With transition-state theory on r2SCAN+rVV10, we obtain for the reaction SiMe2(C2H4CF3)(NMe2) → SiMe2(C2H4CF3)* + NMe2* (SiMe2(C2H4CF3)(NMe2) = (dimethylamino)dimethyl(3,3,3-trifluoropropyl)silane) on pristine (100) surface of TiN (1.16 nm² surface unit cell, gas-phase pressure of 10 Pa) (remark: this method missed its lab check on sticking probabilities; the product can fall back, so it assumes a further step that takes 1 s; with estimated vibrations) a log10(net TOF / s⁻¹) at 150 °C, without competing reactions of -8.9, a log10(net TOF / s⁻¹) at 250 °C, without competing reactions of -10.5, a log10(net TOF / s⁻¹) at 350 °C, without competing reactions of -11.6 and a log10(net TOF / s⁻¹) at 450 °C, without competing reactions of -12.3.

Calculations on the reaction [C6H5O]* + Ru(tmm)(CO)3 → [C6H5O]Ru(tmm)(CO)2* + CO (Ru(tmm)(CO)3 = tricarbonyl(trimethylenemethane)ruthenium) at a full inhibitor layer of phenol (bound by phenol + OH* → C6H5O* + H2O; 4.1 per nm²), less one molecule per cell, on amorphous SiO2 with 4.1 OH per nm² (1.45 nm² cell, gas at 10 Pa) with transition-state theory on r2SCAN+rVV10 (remark: not checked against measurements; from a constrained structure, not a true saddle; one patch of a glass that a learned potential made; the slab has a lower form; with estimated vibrations) yield a log10(net TOF / s⁻¹) at 150 °C, without competing reactions of -24.7, a log10(net TOF / s⁻¹) at 250 °C, without competing reactions of -20.3 and a log10(net TOF / s⁻¹) at 350 °C, without competing reactions of -17.3.

Calculations on the reaction Hf(NMe2)4 → HfC8H24N4(H)* (in which the surface's O-H bond parts, with what it took from the surface in brackets; Hf(NMe2)4 = tetrakis(dimethylamido)hafnium) at a full inhibitor layer of butyl(dimethylamino)dimethylsilane (bound by SiMe2(nBu)(NMe2) + H* → SiC6H15* + C2H7N; 2.5 per nm²) on amorphous HfO2 film surface with an areal OH density of 6.7/nm² (supercell area of 1.19 nm²) with r2SCAN+rVV10 (remark: one patch of a glass that a learned potential made) yield a transition-state N–H distance (reacting atoms) of 1.29 Å and a transition-state O–H distance (reacting atoms) of 1.26 Å.

Calculations on the reaction HfCl4 → HfCl3* + Cl* at a full inhibitor layer of butanethiol (bound by BuSH → C4H9S* + ½ H2; 6.1 per nm²) on bare tungsten(110) (supercell area of 1.48 nm²) with optB88-vdW//r2SCAN+rVV10 (remark: not checked against measurements; the top may be a constrained point on the way into the layer) yield a ΔE_TS (vs. separated reactants) of 3.61 eV and a shift of the transition-state energy by the inhibitor, inhibited less uninhibited surface, each at its best site of 6.05 eV.